First-principles data

ScAgSSe [Cm], -3% biaxial strain in the (010) plane, other dimensions held / WC / calculated bandgap: 0.47 eV
Sn4S3O3 [Cm] / evGW0@r²SCAN / calculated bandgap: 1.76 eV
AlPS4 [I-4], +1.5% biaxial strain in the (001) plane, other dimensions held / HSE06 / calculated bandgap: 3.65 eV
NbNi6Sn [P4/mmm] / HSE06 / calculated bandgap: 0.00 eV
Ca2InO3Cl [P4/nmm] / WC / calculated bandgap: 2.30 eV
TiCu3 [Fm-3m] / LDA / calculated bandgap: 0.00 eV
PGaSO6 [P312] / r²SCAN0 / calculated bandgap: 2.82 eV
Co2GaGe [Fm-3m], +1.5% biaxial strain in the (001) plane / HSEsol / calculated bandgap: 0.00 eV
rock-salt CaPo / PBEsol+SOC / calculated bandgap: 0.45 eV
BaSr2O3 [Immm] / HLE17 / calculated bandgap: 3.67 eV
Nb5C2N3 [P-6m2] / HSE06 / calculated bandgap: 0.00 eV
CdSiCl6 [R-3] / DD-r²SCANH+SOC / calculated bandgap: 4.87 eV